DFT results

gaseous P2, name: diphosphorus by binary-encounter-Bethe (BEB) theory on Hartree-Fock orbitals with an ωB97M-V threshold (remark: not checked against measurements) → total electron-impact ionization cross section at 12 eV 0.741 Å², total electron-impact ionization cross section at 15 eV 2.21 Å², total electron-impact ionization cross section at 20 eV 4.15 Å², total electron-impact ionization cross section at 30 eV 6.31 Å², total electron-impact ionization cross section at 50 eV 7.45 Å², total electron-impact ionization cross section at 70 eV 7.30 Å²
gaseous BH2(vinyl), name: vinylborane by binary-encounter-Bethe (BEB) theory on Hartree-Fock orbitals with an ωB97M-V threshold (remark: not checked against measurements) → total electron-impact ionization cross section at 12 eV 0.148 Å², total electron-impact ionization cross section at 15 eV 0.871 Å², total electron-impact ionization cross section at 20 eV 2.46 Å², total electron-impact ionization cross section at 30 eV 4.92 Å², total electron-impact ionization cross section at 50 eV 6.89 Å², total electron-impact ionization cross section at 70 eV 7.27 Å²
gaseous HfCl3(OtBu), name: (tert-butoxo)trichlorohafnium by binary-encounter-Bethe (BEB) theory on Hartree-Fock orbitals with an ωB97M-V threshold (remark: not checked against measurements; Hartree-Fock's electronic state may differ from DFT's) → total electron-impact ionization cross section at 12 eV 0.380 Å², total electron-impact ionization cross section at 15 eV 2.31 Å², total electron-impact ionization cross section at 20 eV 7.91 Å², total electron-impact ionization cross section at 30 eV 15.8 Å², total electron-impact ionization cross section at 50 eV 22.5 Å², total electron-impact ionization cross section at 70 eV 24.1 Å²
gaseous Ta(tBu)Cl4, name: (tert-butyl)tetrachlorotantalum by binary-encounter-Bethe (BEB) theory on Hartree-Fock orbitals with an ωB97M-V threshold (remark: not checked against measurements; Hartree-Fock's electronic state may differ from DFT's) → total electron-impact ionization cross section at 12 eV 0.282 Å², total electron-impact ionization cross section at 15 eV 2.33 Å², total electron-impact ionization cross section at 20 eV 8.43 Å², total electron-impact ionization cross section at 30 eV 17.1 Å², total electron-impact ionization cross section at 50 eV 24.2 Å², total electron-impact ionization cross section at 70 eV 25.8 Å²
gaseous BrNO, name: nitrosyl bromide by binary-encounter-Bethe (BEB) theory on Hartree-Fock orbitals with an ωB97M-V threshold (remark: not checked against measurements) → total electron-impact ionization cross section at 12 eV 0.326 Å², total electron-impact ionization cross section at 15 eV 1.38 Å², total electron-impact ionization cross section at 20 eV 2.76 Å², total electron-impact ionization cross section at 30 eV 4.73 Å², total electron-impact ionization cross section at 50 eV 6.39 Å², total electron-impact ionization cross section at 70 eV 6.76 Å²
gaseous PClBr2, name: dibromochlorophosphine by binary-encounter-Bethe (BEB) theory on Hartree-Fock orbitals with an ωB97M-V threshold (remark: not checked against measurements) → total electron-impact ionization cross section at 12 eV 0.444 Å², total electron-impact ionization cross section at 15 eV 2.28 Å², total electron-impact ionization cross section at 20 eV 5.82 Å², total electron-impact ionization cross section at 30 eV 10.2 Å², total electron-impact ionization cross section at 50 eV 13.4 Å², total electron-impact ionization cross section at 70 eV 13.7 Å²
gaseous TiF4(NHMe2), name: (dimethylamine)tetrafluorotitanium by binary-encounter-Bethe (BEB) theory on Hartree-Fock orbitals with an ωB97M-V threshold (remark: not checked against measurements; Hartree-Fock's electronic state may differ from DFT's) → total electron-impact ionization cross section at 12 eV 0.0711 Å², total electron-impact ionization cross section at 15 eV 0.325 Å², total electron-impact ionization cross section at 20 eV 2.00 Å², total electron-impact ionization cross section at 30 eV 6.35 Å², total electron-impact ionization cross section at 50 eV 10.9 Å², total electron-impact ionization cross section at 70 eV 12.7 Å²
gaseous GeF(NH2), name: amidofluorogermanium by binary-encounter-Bethe (BEB) theory on Hartree-Fock orbitals with an ωB97M-V threshold (remark: not checked against measurements) → total electron-impact ionization cross section at 12 eV 0.268 Å², total electron-impact ionization cross section at 15 eV 0.931 Å², total electron-impact ionization cross section at 20 eV 2.14 Å², total electron-impact ionization cross section at 30 eV 4.17 Å², total electron-impact ionization cross section at 50 eV 5.92 Å², total electron-impact ionization cross section at 70 eV 6.39 Å²